NaLiTa2O6 (R3), neutral Ta vacancy (site 1 of 2), 40-atom cell, from the pure elements by SevenNet-l3i5 (machine-learned potential) → formation energy 17.37 eV
delafossite CuInO2 (R-3m), neutral In-on-Cu antisite, 28-atom cell, from the pure elements by r²SCAN → formation energy 0.28 eV
Sc2YAlO6 (Cm, #8), neutral Al-on-Sc antisite defect (site 2 of 2), 30-site supercell, all Δμ = 0 relative to the elemental phases by MACE-MPA-0+D3(BJ) (machine-learned potential) → formation energy 1.54 eV
NbP (I41md, #109), neutral Nb vacancy, in the phosphorus-rich limit, using a cell of 36 atoms by PET-OMAD-S (machine-learned potential) → formation energy 1.69 eV
SiO2 (P21, #4), neutral O vacancy (site 4 of 4), in the oxygen-rich limit, using a cell of 36 atoms by AM05 (remark: doubtful: it includes the strain energy of another functional's geometry) → formation energy 4.80 eV
NaSbTe2 (R-3m), neutral Sb vacancy, 28-atom cell, from the pure elements by PBEsol → formation energy 2.48 eV
InAl2N3 (Cm, #8), neutral N vacancy (site 3 of 6), 36-site supercell, all Δμ = 0 relative to the elemental phases by LDA → formation energy 4.94 eV
Si3Ge5 (P-43m, #215), neutral Si-on-Ge antisite defect (next to 4 Ge), in the germanium-rich limit, using a cell of 32 atoms by PBEsol (remark: doubtful: it includes the strain energy of another functional's geometry) → formation energy 0.02 eV